Q: What does r²SCAN+U give for FrNiInF6 (Imma)?
A: The average electron effective mass is 0.55 m0.